Computed values

With GGA-PBEsol, we obtain for K2NaPb2Cl8 (P-1) (remark: doubtful: it relaxed to a cell whose proportions differ from the given one's by over 8%) a N(E) within ~0.4 eV of E_F of 0.303 states/eV per atom and an excess enthalpy over a mechanical mixture of P-1 K3Pb2Cl8 and P-1 Na3Pb2Cl8 of -3.563 meV/atom.

Calculations on V_Nb^{×} in Zr2NbCN2 (I4/mmm) (30-site supercell, all Δμ = 0 relative to the elemental phases) with MACE-MPA-0 (machine-learned potential) yield a formation energy of 3.68 eV.

With GGA-PBEsol, we obtain for Sr4Mg3Ag (P4/mmm) a bulk modulus B of 24 GPa.

With DFT-LDA, we obtain for a (11-20)-oriented surface of AgBr3 (R-3m) (d_slab = 8.4 Å) an EA of 5.73 eV.

Calculations on a (110) thin film of Hf3RhCu2 (~9 Å thick ({110} of the parent cubic lattice), outermost Cu replaced by Ni) with vdW-DF3-opt1 yield a N(E) within ~0.2 eV of E_F of 0.878 states/eV per atom.

Calculations on a sheet of MnAs2F12 with LDA+U yield an ionisation energy of 9.35 eV.

With r²SCAN+rVV10, we obtain for Pt4NiAlCo4 (Cmmm) an E_f of -0.29 eV/atom.

Calculations on a (11-20)-oriented surface of Hf2GaN (R3m) (d_slab = 9.5 Å) with GGA-PBEsol yield a specific surface energy of 2.13 J m-2.

Calculations on Zn_Ga (site 2 of 4) in La2FeGa10 (Fmmm) (1 of 20 replaced) with r2SCAN meta-GGA (remark: not the ground state) yield a N(E) within ~0.4 eV of E_F of 0.279 states/eV per atom, a DOS spin polarization near E_F of -19.75 %, a total spin magnetic moment of the cell of 3.968 μ_B and a highest spin magnetic moment among all atomic sites of 2.209 μ_B.

With N12, we obtain for Lu_Y in Y2RuNi (P4/mmm) (1 of 16 replaced) a substitution energy of -0.18 eV.

Calculations on CuAuBi2Te6 (Cm) with HSE06 hybrid DFT yield an E_f of -0.13 eV/atom.

With SevenNet-l3i5 (machine-learned potential), we obtain for V_Ti^{×} (12-fold site) in Ti3B2 (P4/mbm) (boron-rich, 30 atoms/cell) a formation energy of 0.84 eV.

Calculations on VIr6Rh (P4/mmm) with HSE06 hybrid DFT yield a N(E) within ~0.4 eV of E_F of 0.687 states/eV per atom.

Calculations on a neutral N vacancy (next to 2 Ge, 1 Hf and 1 Si) in HfGe3Si2N8 (R3m) (28-atom cell) with HSE06 hybrid DFT yield a calculated largest E_g near the Fermi energy of 0.809 eV and a calculated E_gap (HOMO-LUMO) of 0.000 eV.

With GGA-PBEsol, we obtain for a (0 1 0)-oriented surface of Pt5NiGe3 (Amm2) (d_slab = 5.8 Å) a specific surface energy of 1.45 J m-2.

Calculations on Zr5TaGe4 (P4/m) with AM05 yield a N(E) within ~0.4 eV of E_F of 0.639 states/eV per atom.

Calculations on V_Ti^{×} (next to 6 Si, 2 Ti and 4 W) in W2TiMoSi4 (Pmm2) (32-atom host supercell) with GGA-PBEsol yield a N(E) within ~0.4 eV of E_F of 0.492 states/eV per atom.

Calculations on Te substituting for I (site 3 of 4) in HgI2Cl (P1) (1 in 16) with rVV10 yield a substitution energy of 1.35 eV.

With DFT-LDA, we obtain for Cd_Ga in IrPdCuGa (F-43m) (1 of 8 replaced) a N(E) within ~0.4 eV of E_F of 0.505 states/eV per atom.

With BEEF-vdW, we obtain for a (10-10)-oriented surface of Sc2Au4ZnGa (R-3m) (d_slab = 6.6 Å) an electron work function of 4.17 eV.

With r²SCAN+D3(BJ)+SOC, we obtain for Cs2KI3 (P-3m1) an atomic volume of 52.3 A^3/atom.

Calculations on v_Zn^{×} in V2ZnN (R-3m) (28-atom host supercell) with OFR2 yield a N(E) within ~0.4 eV of E_F of 0.658 states/eV per atom.

Calculations on KAsSeO6 (P312) with GGA-PBEsol yield a calculated largest E_g near the Fermi energy of 2.770 eV and a calculated E_gap (HOMO-LUMO) of 2.770 eV.

Calculations on Rh_Ru in layered perovskite distrontium ruthenate (1 of 5 replaced) with HSE06 hybrid DFT (remark: doubtful: the cells may be in different spin or electronic states, so their differences needn't come from the stated change) yield a substitution energy of -2.91 eV.

Calculations on a (100) thin film of In8Al (~10 Å thick) with HSE06 hybrid DFT yield an electron work function of 3.80 eV.

Calculations on Ir_Cd in stannite-type Cu2CdSnTe4 (1 of 4 replaced) with GGA-PBEsol (remark: doubtful: the moment doesn't fit the electron count, so bands are partly filled on this k-mesh) yield a total spin magnetic moment of the cell of 0.528 μ_B and a highest spin magnetic moment among all atomic sites of 0.127 μ_B.

Calculations on a neutral Se vacancy (next to 3 Bi) in BiGaSe3 (P-1) (30-atom cell, from the pure elements) with GGA-PBEsol yield a formation energy of 1.20 eV.

Calculations on a (11-20)-oriented surface of Sr2CN2F2 (P-3m1) (d_slab = 6.0 Å) with HISS yield an EA of 0.91 eV.

Calculations on a (0 1 0)-oriented surface of La6Ru2Zn (C2/m) (d_slab = 7.8 Å) with HSE06 hybrid DFT yield a calculated bandgap of 0.00 eV.

Calculations on Pt substituting for Fe in Hf3Fe2Cu (P4/mmm) (1 in 8) with v2-sregTM (remark: doubtful) yield a total spin magnetic moment of the cell of 1.51 μ_B and a highest spin magnetic moment among all atomic sites of 0.791 μ_B.

With r2SCAN meta-GGA, we obtain for BaSrCdPBi (Cmc21) an E_f of -1.02 eV/atom.

Calculations on a (0 0 1)-oriented surface of Pd2Au5Ag2 (C2/m) (d_slab = 8.1 Å) with HSE06 hybrid DFT yield an electron work function of 4.73 eV.